We ran r2SCAN on zircon-type ytterbium(III) phosphate and found that its VBM offset between the two spin channels is 0.17 eV and its opposite-spin conduction band edge above the CBM is 5.84 eV.

When monoclinic Cs2Li2US4 (C2/m) is calculated with r2SCAN+rVV10, the VBM offset between the two spin channels is 1.36 eV.

When Co(O2)F2 (P2/c) is calculated with r2SCAN+U+rVV10, the VBM offset between the two spin channels is 0.00 eV and the opposite-spin conduction band edge above the CBM is 0.01 eV.

When orthorhombic Ag2NiCoF7 (Imma) is calculated with r2SCAN+U, the VBM offset between the two spin channels is 0.12 eV and the opposite-spin conduction band edge above the CBM is 1.84 eV.